Calculated properties

Ba₂Ni₃Si₅ (space group Ibam) by r2SCAN -> mean Bader charge (Ba) 1.25 e, mean Bader charge (Ni) -0.53 e, mean Bader charge (Si) -0.18 e
K₂HgZrI₆ (space group R3) by r2SCAN+rVV10 -> mean Bader charge (K) 0.86 e, mean Bader charge (Hg) -0.04 e, mean Bader charge (Zr) 2.04 e, mean Bader charge (I) -0.62 e
Y4AuPTe2 (space group P2/m) by r2SCAN+rVV10 -> mean Bader charge (Y) 1.75 e, mean Bader charge (Au) -2.09 e, mean Bader charge (P) -2.04 e, mean Bader charge (Te) -1.43 e
NiAs-type CoS (space group P63/mmc) by r2SCAN -> mean Bader charge (Co) 0.75 e, mean Bader charge (S) -0.75 e
YAgS₂ (space group P2/m) by r2SCAN -> mean Bader charge (Ag) 0.43 e, mean Bader charge (Y) 2.03 e, mean Bader charge (S) -1.23 e
V₆O₁₁F (space group P1) by r2SCAN+U -> mean Bader charge (V) 2.20 e, mean Bader charge (O) -1.13 e, mean Bader charge (F) -0.77 e
TaNbIr₂ (space group P4/mmm) by r2SCAN -> mean Bader charge (Ta) 1.30 e, mean Bader charge (Nb) 1.23 e, mean Bader charge (Ir) -1.27 e
Zr₅Co₂Bi₂ (space group Cmce) by r2SCAN -> mean Bader charge (Zr) 1.32 e, mean Bader charge (Co) -1.98 e, mean Bader charge (Bi) -1.33 e
Ti₂WO₆ (space group C2/m) by r2SCAN+U -> mean Bader charge (Ti) 2.36 e, mean Bader charge (W) 2.62 e, mean Bader charge (O) -1.22 e
CrPd9Zn2 (space group P4/mmm) by r2SCAN -> mean Bader charge (Cr) 1.04 e, mean Bader charge (Pd) -0.24 e, mean Bader charge (Zn) 0.57 e
Ti₅MnSb₂ (space group I4/mcm) by r2SCAN -> mean Bader charge (Ti) 1.00 e, mean Bader charge (Mn) -1.57 e, mean Bader charge (Sb) -1.72 e
Rb(O₂)₃ (space group C2/c) by r2SCAN -> mean Bader charge (Rb) 0.93 e, mean Bader charge (O) -0.15 e
Ba₂YbBiO₆ (space group R3̄) by r2SCAN -> mean Bader charge (Ba) 1.59 e, mean Bader charge (Yb) 2.14 e, mean Bader charge (Bi) 2.59 e, mean Bader charge (O) -1.32 e
NbMoCo (space group Fddd) by r2SCAN -> mean Bader charge (Nb) 0.81 e, mean Bader charge (Mo) 0.16 e, mean Bader charge (Co) -0.97 e
HgCd2Se2S (space group Cmc21) by r2SCAN+rVV10 -> mean Bader charge (Hg) 0.52 e, mean Bader charge (Cd) 0.85 e, mean Bader charge (Se) -0.73 e, mean Bader charge (S) -0.76 e
Mn2Ga (space group I4/mmm) by r2SCAN -> mean Bader charge (Mn) 0.23 e, mean Bader charge (Ga) -0.46 e